First-principles data

Nb8Ru intermetallic [No. 139], (101) surface, d_slab = 6.1 Å by r2SCAN meta-GGA → mean nearest-neighbour distance 2.622 Å, film thickness measured between the outermost atomic centers 4.897 Å, minimum interatomic distance 2.515 Å